DFT results

Crystal  Symmetry  System  Method  Remark  Result
the Hf adatom on Si-terminated C49 HfSi2(021)  -  ideal cut  RPBE + transition-state theory with r2SCAN vibrations  the same calculation in r2SCAN missed its lab check on pure metals' adatoms; a lower path may exist; another, rearranged cut of this plane is lower; this ideal face wouldn't be stable in equilibrium  log10 of the defect's own diffusion coefficient in cm²/s at 300 °C (across [100]) -17.5; log10 of the surface mass-transport diffusivity δD in cm³/s at 100 °C (across [100], stoichiometric crystal) -58.8; log10 of the surface mass-transport diffusivity δD in cm³/s at 300 °C (across [100], stoichiometric crystal) -41.5; log10 of the surface mass-transport diffusivity δD in cm³/s at 400 °C (across [100], stoichiometric crystal) -36.7
Al5Mo  R-3c  V_Al–V_Mo complex  PBEsol + transition-state theory with r2SCAN vibrations  the same calculation in r2SCAN missed its lab check on diffusion in compounds; a lower path may exist  log10 of the defect's own diffusion coefficient in cm²/s at 300 °C (in the basal plane) -31.6
Al6Re  Cmcm  V_Al–V_Re complex  RPBE + transition-state theory with r2SCAN vibrations  the same calculation in r2SCAN missed its lab check on diffusion in compounds; a lower path may exist; may depend on the cell's size  log10 of the defect's own diffusion coefficient in cm²/s at 300 °C (along c) -25.1
YSi  Cmcm  Si vacancy  RPBE + transition-state theory with r2SCAN vibrations  the same calculation in r2SCAN missed its lab check on diffusion in compounds  log10 of the defect's own diffusion coefficient in cm²/s at 300 °C (along c) -9.3
atomic aluminum adsorbed on the Al-terminated (11-1) surface of CuAl in the C2/m structure  -  top atoms shifted to the lowest form found in the cut's own cell, cell with β = 125°  RPBE + transition-state theory with r2SCAN vibrations  the same calculation in r2SCAN missed its lab check on pure metals' adatoms; its lowest form is Al vacancy plus 2 × Al adatom; a lower form of the defect may exist; this form of the face wouldn't be stable in equilibrium; the path runs obliquely to this direction  log10 of the defect's own diffusion coefficient in cm²/s at 300 °C (across [1-10]) -7.5
Zr vacancy on Si-terminated C49 ZrSi2(021)  -  ideal cut  PBEsol + transition-state theory with r2SCAN vibrations  the same calculation in r2SCAN missed its lab check on pure metals' adatoms; its lowest form is Si vacancy plus Si on Zr's site; a lower path may exist; a lower form of the defect may exist; may not be converged with the cell's size; another, rearranged cut of this plane is lower; this ideal face wouldn't be stable in equilibrium; an unusually large prefactor, for which the harmonic approximation is untested  log10 of the defect's own diffusion coefficient in cm²/s at 300 °C (along [100]) -23.8; log10 of the surface mass-transport diffusivity δD in cm³/s at 100 °C (along [100], stoichiometric crystal) -60.4; log10 of the surface mass-transport diffusivity δD in cm³/s at 300 °C (along [100], stoichiometric crystal) -42.1; log10 of the surface mass-transport diffusivity δD in cm³/s at 400 °C (along [100], stoichiometric crystal) -37.0
the Si adatom on Si-terminated CsCl-type RuSi(210)  -  ideal cut, lowest-energy termination  PBEsol + transition-state theory with r2SCAN vibrations  the same calculation in r2SCAN missed its lab check on pure metals' adatoms; this ideal face wouldn't be stable in equilibrium  log10 of the defect's own diffusion coefficient in cm²/s at 300 °C (across [001]) -11.1
W adatom on W(111) (bcc)  -  ideal cut  r2SCAN + transition-state theory with r2SCAN vibrations  this method missed its lab check; this ideal face wouldn't be stable in equilibrium  log10 of the defect's own diffusion coefficient in cm²/s at 300 °C -24.0
Ru2Si  Pnma  ruthenium-on-silicon-site plus silicon monovacancy pair  r2SCAN + transition-state theory with r2SCAN vibrations  this method missed its lab check on diffusion in compounds; its lowest form is Ru vacancy plus 2 × Ru on Si's site; a lower path may exist  log10 of the defect's own diffusion coefficient in cm²/s at 300 °C (along b) -32.8
vacancy left by removing one Rh atom from the Rh/Si-terminated (101) surface of MnP-type RhSi  -  top atoms shifted to the lowest form found in the cut's own cell  RPBE + transition-state theory with r2SCAN vibrations  the same calculation in r2SCAN missed its lab check on pure metals' adatoms; a lower path may exist  log10 of the defect's own diffusion coefficient in cm²/s at 300 °C (along [010]) -16.2; log10 of the surface mass-transport diffusivity δD in cm³/s at 100 °C (along [010], stoichiometric crystal) -46.4; log10 of the surface mass-transport diffusivity δD in cm³/s at 300 °C (along [010], stoichiometric crystal) -33.6; log10 of the surface mass-transport diffusivity δD in cm³/s at 400 °C (along [010], stoichiometric crystal) -30.1
IrAl  Pm-3m  interstitial Al  RPBE + transition-state theory with r2SCAN vibrations  the same calculation in r2SCAN missed its lab check on diffusion in compounds; a lower path may exist  log10 of the defect's own diffusion coefficient in cm²/s at 300 °C -5.4
HfSi  Pnma  Si_i  PBEsol + transition-state theory with r2SCAN vibrations  the same calculation in r2SCAN missed its lab check on diffusion in compounds  log10 of the defect's own diffusion coefficient in cm²/s at 300 °C (along a) -11.5